crystal	symmetry	case	theory	remark	result
amorphous In-Zn-O with In:Zn = 1:2	-	O atom (bonded to 3 In and 1 Zn; 3.20 Å from the defect) at an O vacancy holding one H (charge +1; as H on metal; the missing O was bonded to 3 In and 1 Zn; nearest metals Zn at 2.1 Å, In at 2.1 Å, In at 2.6 Å, In at 3.1 Å and In at 3.2 Å)	LAK on r²SCAN geometries	such values missed their lab check; a learned potential made the glass	¹⁷O quadrupole coupling constant (C_Q) -1.35 MHz
the reaction Rh(CH3)Cl2* + H* → RhCl2* + CH4* on Rh(111)	-	-	RPBE//rev-vdW-DF2	-	energy barrier measured from the isolated adsorbed reactants 0.36 eV
gaseous (SiMeCl2)2	-	name: 1,1,2,2-tetrachloro-1,2-dimethyldisilane	ωB97M-V//ωB97X-D3(BJ)	-	energy change of the cation on relaxation from the neutral geometry -0.71 eV
zinc-blende GaP	F-43m	interstitial P, in its lowest form at each charge	DD-r²SCAN	not checked against measurements	relaxation volume ΔV_rel of the +1 charge state, Fermi energy at the valence band edge 23.5 Å³; relaxation volume at charge +1, Fermi level at the bottom of the conduction band 20.7 Å³; lowest (most negative or least positive) strain derivative of the formation energy among defect orientations, (001) biaxial tension, charge state +1, Fermi level at the valence band maximum -233 meV/%; maximum dE_f/dε over defect orientations for biaxial tensile strain in the (001) plane, q = +1, E_F at the VBM 9 meV/%; dE_f/dε for uniaxial stress ∥ [110] (ε > 0 in tension, q = +1, E_F = E_VBM, min. over orientations) -123 meV/%; formation energy change per unit tensile strain under [110] uniaxial stress, highest value over orientations, q = +1, E_F at the valence band maximum 23 meV/%
rutile TiO2 codoped with 1 La_Ti and 1 Sb_Ti per 8 f.u.	-	lowest arrangement found, stress-free, space group C2	DFT (PBEsol)	not checked against measurements; the rutile cell is partly reconstructed; functionals give different forms of the rutile cell	lowest zone-center optical phonon frequency of the 24-atom cell without LO-TO splitting 62 cm⁻¹; maximum optical phonon frequency at Γ (24-atom cell, LO–TO splitting neglected) 813 cm⁻¹
bare Ru(0001) surface relative to amorphous Al2O3 with 7.2 OH nm⁻²	-	initial uptake of bis(ethylcyclopentadienyl)ruthenium after the inhibitor (dimethylamino)trimethylsilane (100 Pa; a layer with a one-molecule gap in each cell wherever it stays), precursor at 10 Pa	transition-state theory on optB88-vdW//r²SCAN+rVV10 (no better than guessing on published processes)	r2SCAN+rVV10 missed its lab check on sticking probabilities; first steps on ideal surfaces, not a film's selectivity; one patch of a glass that a learned potential made; the slab has a lower form; this approach missed its lab check on selectivity; uptake on Ru(0001) may be too high	log10 of the uptake rate ratio of Ru(0001) to Al2O3 at 150 °C 25.6
V_O near the interfaces of a HfO2/SiO2 bilayer on Si(110)	-	2.2 Å into the amorphous SiO2 from interface 2, the first interface of SiO2 with HfO2, at a site bonded to 1 Hf + 1 Si	HSE06 hybrid DFT	one site in one model; this method missed its lab check	effective correlation energy U_eff at charge state +1 0.35 eV
CO2 on an initially clean (111) surface of CoSi2, topmost layers Si-Co-Si	-	coverage 0.91 per nm², intact	rev-vdW-DF2	not checked against measurements	adsorption energy E_ads (negative = exothermic) -0.68 eV
H-passivated Si(001)-(2×1) with −3.0% biaxial in-plane strain	-	reaction C (second layer) + Si (top layer) → C (top layer) + Si (second layer) (direct exchange between the top two layers; the two bonded atoms swap places directly, with no adatom or vacancy to help), 2.22 nm² cell	rev-vdW-DF2//r²SCAN+rVV10	not checked against measurements	forward activation energy 3.02 eV; ΔE‡_rev 3.16 eV
tetragonal (P42/nmc) HfO2 doped with Sn on 3.12% of the cation sites, plus uncompensated vacancies on 1.56% of the O sites	-	stress-free, one quasi-random Hf31SnO63 cell	DFT-LDA	not checked against measurements; the cell is held, and may deform if free	mean high-frequency relative permittivity 5.31
h-BN	P63/mmc	vacancy of N next to interstitial H, at the measured lattice, charge -1, spin 1/2, about Cs symmetry, nucleus: B with 1 H at 1.17 Å and 2 N at 1.43 Å, 2.64 Å from the atom with the most spin	HSE06 hybrid DFT	in a test radical the isotropic part was over 25% off the all-electron value	a_iso(¹¹B) 25.4 MHz; dipolar hyperfine coupling T of ¹¹B (A∥ = a_iso + 2T) 2.59 MHz
interstitial O in non-crystalline In-Ga oxide of metal ratio In:Ga = 1:5	-	at a site where it rests at charge 0 as a peroxide ion, with O bonded to Ga at 1.95 Å, Ga at 1.98 Å, and O bonded to Ga at 1.92 Å, In at 2.58 Å	HSE06 hybrid DFT	a learned potential made the glass; not checked against measurements, and a related check on crystals missed; the RPA puts such levels lower in energy; one site in one model	(0/2-) CTL below the CBM 1.56 eV
splitting of CHCOH* into co-products COH* and CH* on the (111) face of nickel	-	-	harmonic transition-state theory on RPBE//rev-vdW-DF2	-	log10 of the forward rate constant in s⁻¹ at 200 °C 2.8; log10 of the forward rate constant in s⁻¹ at 300 °C 4.6; log10 of the forward rate constant in s⁻¹ at 400 °C 5.9; log10 of the reverse reaction rate per site in s⁻¹ at unit coverages and 300 °C 3.6; log10 of the reaction probability per gas-surface collision at 300 °C 0.0
substitutional Cl impurity at a lattice site 3.9 Å beneath the (100) surface of Pd	-	-	r²SCAN+rVV10 on rescaled rev-vdW-DF2 geometries	the same calculation in rev-vdW-DF2 missed its lab check on pure metals	substitution energy of Cl for Pd (Cl referenced to gas-phase HCl minus ½ H2, Pd to solid Pd) 2.05 eV
a rearranged form of bare β-Si3N4(0001), after replacing 4.0 N per nm² by 3 Cl each	-	1.50 nm² cell	rev-vdW-DF2//r²SCAN+rVV10	a rebuilt layer, which a real surface needn't reach	ΔV_vac relative to the unmodified surface, referenced to the bulk-like potential in the slab interior 0.72 eV
hydroxylated m-HfO2(-111) with terminal and bridging OH coverages of 2.3 and 2.3 nm⁻²	-	surface Hf atom (bonded to 7 O; 1.8 Å below the adsorbate-free surface's top heavy atom) beside reacted CF3COOH (split into C2F3O2 (on Hf) and H (on O)), coverage 0.76 per nm²	PBEsol ΔSCF on r²SCAN+rVV10 geometries	its lab check passed, but had no case like this; its calibration, in a metal, may not carry over; other products may be lower; less sure for a transition metal in a compound	Hf 4f7/2 core-level binding energy (CLBE, from the surface's pre-adsorption vacuum level, aligned to one measured peak) 21.14 eV
magnesia	-	Al–H defect pair (Al(Mg)–H(i)), charge 0	r2SCAN meta-GGA	-	average net Bader charge of 2 oxygen atoms at a distance of 3.4 Å from the defect centre -1.65 e; net atomic charge from Bader analysis for one Mg atom 3.5 Å from the center of the defect 1.68 e; net atomic charge from Bader analysis for one O atom 3.6 Å from the center of the defect -1.69 e; net atomic charge from Bader analysis for one Mg atom 4.5 Å from the center of the defect 1.66 e; net atomic charge from Bader analysis for one Mg atom 5.1 Å from the center of the defect 1.66 e
free-standing rutile (P42/mnm) TiO2(100) slab with 6 cation layers	-	2×2 cell, with 1 H2O taken up on each face per 54 Å² cell	r²SCAN+rVV10	not checked against measurements; these methods wrongly put other TiO2 phases below rutile	formation energy from bulk rutile (P42/mnm) and free H2O molecules at 0 K 217.7 meV per cation
Cl adsorbed on clean Ag(100), coverage 3.0 nm⁻²	-	reaction HCl(g) → Cl(surface) + 1/2 H2(g), 1.33 nm² cell	RPBE//r²SCAN+rVV10	r2SCAN+rVV10 missed its lab check	integral reaction energy at this coverage, averaged from zero coverage -0.47 eV
amorphous InGaZnO4 (cooled at 270 K/ps)	-	O atom (bonded to 3 In and 1 Ga; 3.43 Å from the defect) at interstitial H (charge +1; as a hydroxyl; nearest metals Zn at 2.4 Å, Zn at 2.5 Å, Zn at 2.6 Å, Ga at 2.6 Å and In at 2.6 Å)	HSE06 on r²SCAN geometries	such values missed their lab check; a learned potential made the glass	¹⁷O quadrupole coupling constant (C_Q) 1.68 MHz
Pca2_1 Hf0.5Zr0.5O2:(La,Ga) with 6.25% La and 6.25% Ga on the cation sublattice and 3.12% charge-compensating V_O on the O sublattice	-	stress-free, one quasi-random Hf14Zr14La2Ga2O62 cell	r²SCAN+rVV10	-	mean net Bader charge of La 2.14 e; mean net Bader charge of Hf 2.72 e; mean net Bader charge of Zr 2.68 e; mean net Bader charge of Ga 2.00 e; mean net Bader charge of O -1.35 e
pristine tungsten (110) substrate	-	N atom (in C8H22MoN4; bonded to 2 C and Mo) of reacted Mo(NMe2)4 (split into C8H22MoN4 (on W) and 2 × H (on W)), coverage 0.88 per nm²	r²SCAN on r²SCAN+rVV10 geometries	other products may be lower	ground-state q_Bader(N) -1.18 e
dimerized Si(100)-(2×1) surface saturated with one H atom per dimer atom	-	reaction Si-H* + Ru(tmm)(CO)3 → Si-Ru(CO)3(tmm·H)* (Ru(tmm)(CO)3 = tricarbonyl(trimethylenemethane)ruthenium) at a full inhibitor layer of butylphosphonic acid (bound by BuPO3H2 + H* → PC4H10O3* + H2; 5.1 per nm²), 1.18 nm² cell, gas at 10 Pa	transition-state theory on optB88-vdW//r²SCAN+rVV10	not checked against measurements; a surface atom is drawn up, over an unknown barrier; from a constrained structure, not a true saddle; its electronic state is in doubt; other bonds change too; the final products' energy is unknown; with estimated vibrations	log10 of the net turnover frequency in s⁻¹ at 150 °C, neglecting competing reactions -62.5; log10 of the net turnover frequency in s⁻¹ at 250 °C, neglecting competing reactions -50.4; log10 of the net turnover frequency in s⁻¹ at 350 °C, neglecting competing reactions -42.2
amorphous SiO2 of low density	-	one He atom, at one cell's lowest site, centred 3.09 Å from the nearest atom of the undisturbed glass, closest contact He to O 3.10 Å	r²SCAN on r²SCAN+rVV10 geometries	not checked against measurements; the glass is a bond-switching model	energy of solution from the gas phase (negative if energetically favourable) -0.01 eV
free-standing ZrO2 slab (parent phase: non-polar orthorhombic Pbcn, orientation: (100), cation layers: 6)	-	indexed on a 5.0 × 5.6 × 5.2 Å cell, at +3% biaxial strain, bare	HSE06 on r²SCAN+rVV10 geometries	not checked against measurements; the Pbcn crystal isn't quite a minimum; the k-mesh can miss a band edge	ionization energy averaged over both surfaces 8.42 eV; mean electron affinity of the two faces 2.76 eV; calculated E_g (counting any surface states) 5.7 eV
the reaction CHC(C)O* + O* → CC(C)O* + OH* on Mo(321)	-	-	r²SCAN+rVV10//rev-vdW-DF2	the same calculation in rev-vdW-DF2 missed its lab check	energy barrier measured from the isolated adsorbed reactants 1.98 eV
the reaction SiH2Cl* → SiHCl* + H* on Si-terminated NiSi2(111)	-	-	RPBE//rev-vdW-DF2	-	E_a from the adsorbed reactant 0.77 eV
Ru2Al3	I4/mmm	interstitial Al	r²SCAN + defect scattering theory	not checked against measurements; may not be converged with the cell's size; a host atom left its site as it relaxed	isotropic average of the dilute-limit defect resistivity per at.% 26.1 μΩ cm per at.%; specific residual resistivity along the a axis (dilute limit) 12.5 μΩ cm per at.%; Δρ_0,c per at.% in the dilute limit 53.2 μΩ cm per at.%
TiN(111)/HfO2(001)/TiN(111) heterostructure with HfO2 in the monoclinic phase	-	O atom (bonded to 3 Hf at 2.00 to 2.14 Å; 3.1 Å into the monoclinic HfO2(001) from the electrode's outer plane) in a stack	r²SCAN ΔSCF	atoms' shifts narrowly missed their lab check; one small model of the interface; the shift's zero is unsure by a few tenths of an eV	O 1s core-electron binding energy shift (ΔCEBE), zeroed at the mean 3 to 5.5 Å from the metal in the monoclinic HfO2(001) layer -0.53 eV
the gas-phase dissociation In(SH)3⁻ → In(SH)2⁻ + SH	-	-	ωB97M-V//ωB97X-D3(BJ)	not checked against measurements	E_diss at 0 K 1.96 eV
intermediate in the aqueous cleavage of the Si-O bond of Si(CH3)2(OH)-OH (a cluster model of a low-k organosilicate) by HF2⁻	-	3 further explicit waters, etchant at 1 mol/L, associative path; at this point: adduct	B3LYP-D4/C-PCM	-	interatomic distance r(Si-O) for the bond to the departing group 2.072 angstrom; new-bond length d(Si–F) 1.725 angstrom; angle between the newly bound group and the leaving group at the reaction center 176 °
reaction NiCl* → Ni* + Cl* on Al/Ni-terminated NiAl(110) precovered with 6.4 CH per nm²	-	0.94 nm² cell	r²SCAN+rVV10//rev-vdW-DF2	the same calculation in rev-vdW-DF2 missed its lab check on clean surfaces' barriers; the surface itself rearranges; the layer rearranges into a lower form than its reference; the layer has a lower arrangement that the search missed; counts from the reactant's rearranged layer	E_a from the adsorbed reactant 0.30 eV